{"formula": "β-AlGaO3–β-Ga2O3 heterointerface grown on β-Al0.75Ga1.25O3(001)", "xc": "a dielectric-dependent hybrid+SOC", "electron barrier from the first layer into the second layer [eV]": -0.967, "calculated energy gap of the first layer [eV]": 6.28, "calculated energy gap of the second layer [eV]": 5.21}
{"formula": "Si (110) covered by MgGeN2 (010)", "xc": "r2SCAN+rVV10", "work of interfacial separation [J m⁻²]": 2.74, "shortest nearest-neighbor distance across the interface [Å]": 1.76, "interfacial dipole shift [eV]": -1.19}
{"formula": "Ca2Si (011) covered by Gd3NbO7 (100)", "xc": "r2SCAN+rVV10", "work of interfacial separation [J m⁻²]": 2.39, "shortest nearest-neighbor distance across the interface [Å]": 2.13, "interfacial dipole shift [eV]": -0.272}
{"formula": "Mg2V2O7 (001) covered by Al (110), fit 3", "xc": "r2SCAN+rVV10", "shortest nearest-neighbor distance across the interface [Å]": 1.76, "interfacial dipole shift [eV]": -0.225}
{"formula": "GeSn (Sn fraction 0.0625)–GaAs heterointerface grown on Ge(110)", "xc": "HSE06+SOC", "remark": "this method failed a lab check: barrier for electrons", "electron barrier from the first layer into the second layer [eV]": 0.0967}
{"formula": "Sn(100) on HfO2(110) (polar orthorhombic hafnia structure)", "xc": "r2SCAN+rVV10", "remark": "this method failed a lab check: a work of adhesion's change between two substrates", "work of separation (WoS) [J m⁻²]": 0.870, "min(W_sep, 2γ_metal) [J m⁻²]": 0.872, "wetting angle θ [degrees]": 62.1}
{"formula": "R3m InSe(0001) on Pm-3m BaSnO3(100)", "xc": "r2SCAN+rVV10 with HSE06 band edges", "hole barrier from the film into the substrate [eV]": 0.861, "electron barrier from the substrate into the film [eV]": -0.599}
{"formula": "AlGaN (Al fraction 0.1875)–In0.125Al0.625Ga0.25N heterointerface grown on Al0.1875Ga0.8125N(10−10)", "xc": "HSE06+SOC", "electron barrier from the first layer into the second layer [eV]": 0.0795, "calculated energy gap of the first layer [eV]": 3.62, "calculated energy gap of the second layer [eV]": 3.80}